Simulation summary

Formula; Space group; Case; Method; Remark; Bulk modulus B [GPa]; lab value
Hf6Zn4CdSi; Cmmm; -; PBEsol; -; 120; -
Ti2Ta2N3; I4/mmm; -; PET-OMat-S (machine-learned potential); -; 277; -
B2 NiAl; Pm-3m; -; PBEsol; -; 173; bulk modulus = 166 GPa
K2CdZnF6; Fm-3m; on the lattice of Rb2CdZnF6; optB88-vdW; doubtful: the differences between the cells may be largely numerical noise or rounding; 65; -
VPd6In; P4/mmm; -; MACE-MPA-0 (machine-learned potential); -; 155; -
La2PdNiPb2; P-6m2; -; PET-OMat-S (machine-learned potential); -; 65; -
Mg2Zn3Se2O3; P1; -; MACE-MPA-0 (machine-learned potential); -; 78; -
Ti2Ru2CoCuAl2; P-4m2; -; LDA; -; 214; -
CaCu6Ga2; P4/mmm; -; HSE06; -; 82; -
ordered Ga0.8Al0.2As; I-4; -; LDA; -; 74; -
B2 NiHf; -; -; LDA; -; 177; -
Mg3CdZnSeTe4; Cm; -; MACE-MPA-0 (machine-learned potential); -; 38; -
FePd3Ni12; P4/mmm; -; MACE-MPA-0 (machine-learned potential); -; 197; -
Hf2SnTe6; C2/m; -; rVV10; -; 29; -
LiNbO3-type ZnSnO3; -; -; rigid-ion Morse (force field); -; 180; -
Cs6O2ClBr; Cmmm; -; PBEsol; -; 18; -
Ba3PtPd8; R-3m; in the unit cell of Ca3PtPd8; r2SCAN; -; 166; -
Mn3CoNi12; P4/mmm; -; MEAM (force field); -; 180; -
FeCo4Sn5; P4/mmm; -; SevenNet-l3i5 (machine-learned potential); -; 104; -
UCr4C4; I4/m; -; PBEsol; -; 249; -
YAlSi2; P-3m1; -; r2SCAN; -; 85; -
AgAu5P; P4/mmm; -; r2SCAN; -; 125; -
KIn2TiCl6; R3; -; PET-OMat-S (machine-learned potential); -; 14; -
RbVN2; Fd-3m; on the lattice of CsVN2; r2SCAN; -; 103; -